r2SCAN meta-GGA gives intergranular silicon diffusion along the Σ3(111)[11̄0] symmetrical tilt boundary in fcc iridium (remark: this method missed its lab check) a ΔE_seg (reference: most stable solute site in bulk Ir, negative = segregation favored) of -0.12 eV.